Simulation summary

1. gaseous ZnCl, name: zinc monochloride: binary-encounter-Bethe (BEB) theory on Hartree-Fock orbitals with an ωB97M-V threshold (remark: this method missed its lab check) maximum total electron-impact ionization cross section 6.39 Å²